First-principles data

TaNi2 (space group I4/mmm), r2SCAN structure / HSE06 hybrid DFT (remark: the lattice has imaginary phonons at 295 K in one or more functionals) / resistivity–mean free path product for transport along a, constant-λ approximation 12.7 ×10⁻¹⁶ Ω m² / ρ₀λ product along c (constant mean free path approximation) 16.6 ×10⁻¹⁶ Ω m² / ρ×λ figure of merit (constant mean free path, from the isotropic average of the conductivity tensor) 13.8 ×10⁻¹⁶ Ω m²